Simulation summary

3C-carborundum, Zr_i migration, path: the lowest for long-range travel, charge +2; HSE06 (remark: a change of spin could lower the barrier; a rival form or path lies close; not checked against measurements); lowest principal value of the elastic dipole difference, saddle point minus orientation-averaged ground state (positive = expansive) -3.6 eV; second-largest eigenvalue of the migration dipole tensor P_sad − ⟨Pgs⟩, ground state averaged over its orientations, positive sign for dilation 0.9 eV; largest principal value of the saddle-point elastic dipole tensor relative to the orientationally averaged ground-state dipole tensor (positive for lattice expansion) 13.7 eV
tetragonal rutile tin(IV) oxide, interstitial vanadium diffusion, path: the lowest for long-range travel along one line, charge +3; PBEsol (remark: the supercell may bias an open shell's anisotropy; not checked against measurements); lowest principal value of the elastic dipole difference, saddle point minus orientation-averaged ground state (positive = expansive) 4.8 eV; second-largest eigenvalue of the migration dipole tensor P_sad − ⟨Pgs⟩, ground state averaged over its orientations, positive sign for dilation 4.8 eV; largest principal value of the saddle-point elastic dipole tensor relative to the orientationally averaged ground-state dipole tensor (positive for lattice expansion) 5.1 eV